| crystal | symmetry | system | experiment | theory | remark | result |
|---|---|---|---|---|---|---|
| NiInSn | I4/mmm, tetragonal | - | - | r²SCAN | - | density ρ 8.342 g/cm^3; average nearest-neighbor distance ⟨d_NN⟩ 2.700 Å; unit-cell parameter a 4.389 Å; lattice parameter c 12.08 Å; mean distance between the indium site and the 9 closest atoms 2.904 Å |
| BaSrGe | F-43m, cubic | - | - | HSE06 | - | density ρ 4.041 g/cm^3; average nearest-neighbor distance ⟨d_NN⟩ 3.412 Å; unit-cell parameter a 7.879 Å; mean distance between the germanium site and the 8 closest atoms 3.412 Å |
| AlSn₂GeC₃N | Pm, monoclinic | - | - | HSE06 | - | density ρ 5.942 g/cm^3; average nearest-neighbor distance ⟨d_NN⟩ 2.013 Å; unit-cell parameter a 5.510 Å; b-axis lattice constant 3.373 Å; lattice parameter c 5.821 Å; β (conventional cell) 90.21 degrees |
| Ag₂LaPtGa | I4mm, tetragonal | - | - | GGA-PBEsol | - | density ρ 10.25 g/cm^3; average nearest-neighbor distance ⟨d_NN⟩ 2.635 Å; unit-cell parameter a 4.054 Å; lattice parameter c 12.21 Å; mean distance between the silver site and the 8 closest atoms 2.796 Å |
| ordered ZrGe₀.₂₅Sn₀.₇₅ | P-43m, cubic | - | - | r²SCAN | - | density ρ 4.891 g/cm^3; average nearest-neighbor distance ⟨d_NN⟩ 2.721 Å; unit-cell parameter a 6.459 Å; mean distance between the zirconium site and the 4 closest atoms 2.800 Å |
| BaZn₂Ni | R-3m, rhombohedral | - | - | r²SCAN | - | density ρ 6.039 g/cm^3; average nearest-neighbor distance ⟨d_NN⟩ 2.683 Å; unit-cell parameter a 4.240 Å; lattice parameter c 17.31 Å; mean distance between the zinc site and the 6 closest atoms 2.529 Å |
| Mo₄Ir₃Rh | I4/mmm, tetragonal | - | - | r²SCAN | - | density ρ 15.03 g/cm^3; average nearest-neighbor distance ⟨d_NN⟩ 2.746 Å; unit-cell parameter a 5.492 Å; lattice parameter c 7.791 Å; average nearest-neighbor distance around Ir (CN = 12) 2.749 Å; average nearest-neighbor distance around Rh (CN = 12) 2.749 Å |
| Sc6Ag4AlIn | I4/mmm | - | - | r²SCAN | - | density ρ 5.751 g/cm^3; average nearest-neighbor distance ⟨d_NN⟩ 2.948 Å; unit-cell parameter a 4.844 Å; lattice parameter c 20.75 Å; mean distance between the silver site and the 8 closest atoms 2.956 Å |
| Cs4Na3LiSe4 | I-42m | - | - | r²SCAN | - | density ρ 3.915 g/cm^3; average nearest-neighbor distance ⟨d_NN⟩ 3.120 Å; unit-cell parameter a 6.976 Å; lattice parameter c 16.09 Å; average nearest-neighbor distance around Na (CN = 4) 2.920 Å; average nearest-neighbor distance around Li (CN = 4) 2.810 Å |
| YInCu | I4mm, tetragonal | - | - | r²SCAN | - | density ρ 7.041 g/cm^3; average nearest-neighbor distance ⟨d_NN⟩ 2.857 Å; unit-cell parameter a 3.338 Å; lattice parameter c 11.32 Å; mean distance between the indium site and the 14 closest atoms 3.235 Å |
| Ti₄ZrS₅Se₅ | P3m1, trigonal | - | - | r2SCAN+D3(BJ) | - | density ρ 4.379 g/cm^3; average nearest-neighbor distance ⟨d_NN⟩ 2.498 Å; unit-cell parameter a 3.526 Å; lattice parameter c 29.50 Å; mean distance between the titanium site and the 6 closest atoms 2.495 Å |
| ordered Zn₀.₇₅Hg₀.₂₅S | P-43m, cubic | - | - | r²SCAN | - | density ρ 5.181 g/cm^3; average nearest-neighbor distance ⟨d_NN⟩ 2.370 Å; unit-cell parameter a 5.520 Å; average nearest-neighbor distance around Zn (CN = 4) 2.348 Å; average nearest-neighbor distance around Hg (CN = 4) 2.530 Å |
| WO3 | P4/nmm | -3.6% biaxial strain in the (100) plane | unstrained WO3 (monoclinic, P21/c): density 7.2 g/cm³ | HSE06 | doubtful: the cell's symmetry or starting geometry may have kept it from a lower structure | density ρ 7.152 g/cm^3; average nearest-neighbor distance ⟨d_NN⟩ 1.886 Å; min. W–1NN distance 1.876 Å; longest W–X distance (X = first-shell neighbor) 1.918 Å; out-of-plane strain ε_⊥ for the (100) orientation 4.410 % |
| SrO | P63/mmc | - | SrO (rock salt, Fm-3m): density 5.009 g/cm³ (polycrystal) | r²SCAN | - | density ρ 5.087 g/cm^3; average nearest-neighbor distance ⟨d_NN⟩ 2.570 Å; unit-cell parameter a 3.547 Å; lattice parameter c 6.209 Å; mean distance between the strontium site and the 6 closest atoms 2.570 Å |
| ordered Hg₀.₅Zn₀.₅Se | Pmc2₁, orthorhombic | - | - | r²SCAN | - | density ρ 6.792 g/cm^3; average nearest-neighbor distance ⟨d_NN⟩ 2.507 Å; unit-cell parameter a 4.148 Å; b-axis lattice constant 7.267 Å; lattice parameter c 6.876 Å; mean distance between the selenium site and the 4 closest atoms 2.567 Å |
| ZnHgSSe | Cc | - | - | r²SCAN | - | density ρ 6.491 g/cm^3; average nearest-neighbor distance ⟨d_NN⟩ 2.425 Å; unit-cell parameter a 8.224 Å; b-axis lattice constant 8.221 Å; lattice parameter c 6.998 Å; β (conventional cell) 125.4 degrees |
| InGaB₄N₆ | Cm, monoclinic | - | - | r²SCAN | - | density ρ 4.418 g/cm^3; average nearest-neighbor distance ⟨d_NN⟩ 1.560 Å; unit-cell parameter a 12.22 Å; b-axis lattice constant 2.644 Å; lattice parameter c 9.438 Å; β (conventional cell) 129.8 degrees |
| half-Heusler HfIrAs | F-43m | - | - | r²SCAN | - | density ρ 13.10 g/cm^3; average nearest-neighbor distance ⟨d_NN⟩ 2.637 Å; unit-cell parameter a 6.091 Å; mean distance between the hafnium site and the 4 closest atoms 2.637 Å |
| TiNbGa₆ | P4/mmm, tetragonal | - | - | r²SCAN | - | density ρ 7.463 g/cm^3; average nearest-neighbor distance ⟨d_NN⟩ 2.666 Å; unit-cell parameter a 3.771 Å; lattice parameter c 8.750 Å; mean distance between the gallium site and the 12 closest atoms 2.814 Å |
| Ba3SrTa2S9 | P-3m1 | - | - | r²SCAN | - | density ρ 4.669 g/cm^3; average nearest-neighbor distance ⟨d_NN⟩ 2.603 Å; unit-cell parameter a 6.988 Å; lattice parameter c 9.671 Å; average distance from the S site to its first coordination shell 2.459 Å |
| SnTiSi2O7 | C2 | - | - | r²SCAN | - | density ρ 4.290 g/cm^3; average nearest-neighbor distance ⟨d_NN⟩ 1.706 Å; unit-cell parameter a 6.853 Å; b-axis lattice constant 8.365 Å; lattice parameter c 4.587 Å; β (conventional cell) 99.76 degrees |
| In₂AlGaSSe₃ | Cm, monoclinic | - | - | HSE06+D3 | - | density ρ 4.637 g/cm^3; average nearest-neighbor distance ⟨d_NN⟩ 2.445 Å; unit-cell parameter a 16.97 Å; b-axis lattice constant 3.811 Å; lattice parameter c 6.652 Å; β (conventional cell) 97.63 degrees |
| L21 MnFe₂Si | - | -1.6% biaxial strain parallel to (110) | - | GGA-PBEsol | - | density ρ 7.849 g/cm^3; average nearest-neighbor distance ⟨d_NN⟩ 2.350 Å; min. Mn–1NN distance 2.355 Å; longest Mn–X distance (X = first-shell neighbor) 2.393 Å; out-of-plane strain ε_⊥ for the (110) orientation 1.196 % |
| ordered In₀.₄Ga₀.₆N | I-4m2, tetragonal | - | - | r²SCAN | - | density ρ 6.527 g/cm^3; average nearest-neighbor distance ⟨d_NN⟩ 2.018 Å; unit-cell parameter a 3.308 Å; lattice parameter c 23.66 Å; mean distance between the nitrogen site and the 4 closest atoms 2.037 Å |
| WVTe4 | R3m | - | - | r2SCAN+rVV10 | - | density ρ 7.934 g/cm^3; average nearest-neighbor distance ⟨d_NN⟩ 2.714 Å; unit-cell parameter a 3.574 Å; lattice parameter c 42.30 Å; mean distance between the vanadium site and the 6 closest atoms 2.700 Å |
| EuAgBi | P6₃mc, hexagonal | - | - | GGA-PBEsol | - | density ρ 9.841 g/cm^3; average nearest-neighbor distance ⟨d_NN⟩ 2.987 Å; unit-cell parameter a 4.873 Å; lattice parameter c 7.691 Å; mean distance between the europium site and the 14 closest atoms 3.481 Å |
| AuAgSn | F-43m, cubic | - | - | r²SCAN | - | density ρ 10.50 g/cm^3; average nearest-neighbor distance ⟨d_NN⟩ 2.791 Å; unit-cell parameter a 6.446 Å; mean distance between the silver site and the 4 closest atoms 2.791 Å |
| La2Ni3PdAs4 | C222 | - | - | r²SCAN | - | density ρ 7.997 g/cm^3; average nearest-neighbor distance ⟨d_NN⟩ 2.538 Å; unit-cell parameter a 5.929 Å; b-axis lattice constant 10.15 Å; lattice parameter c 5.935 Å; average nearest-neighbor distance around Ni (CN = 4) 2.387 Å |
| AlIn2N3 | Imm2 | - | - | r²SCAN | - | density ρ 6.045 g/cm^3; average nearest-neighbor distance ⟨d_NN⟩ 1.981 Å; unit-cell parameter a 3.360 Å; b-axis lattice constant 10.17 Å; lattice parameter c 4.800 Å; mean distance between the indium site and the 4 closest atoms 2.158 Å |
| Lu₃N₂ | P-3m1, trigonal | - | - | r²SCAN | - | density ρ 11.19 g/cm^3; average nearest-neighbor distance ⟨d_NN⟩ 2.319 Å; unit-cell parameter a 3.369 Å; lattice parameter c 8.344 Å; average distance from the Lu site to its first coordination shell 2.349 Å |
| PtZrF6 | R-3 | - | - | GGA-PBEsol | doubtful | density ρ 4.885 g/cm^3; unit-cell parameter a 5.693 Å; lattice parameter c 14.54 Å |
| YPO₂S | P3m1, trigonal | - | - | HSE06 | - | density ρ 3.839 g/cm^3; average nearest-neighbor distance ⟨d_NN⟩ 2.063 Å; unit-cell parameter a 3.748 Å; lattice parameter c 6.539 Å; mean distance between the phosphorus site and the 4 closest atoms 2.025 Å |